At the HSE06 level, Zn6Te5Se (No. 23) (remark: doubtful: it includes the strain energy of another functional's geometry) shows a ΔH_mix relative to ZnTe (P6422) and ZnSe (P6422) of 9.207 meV/atom.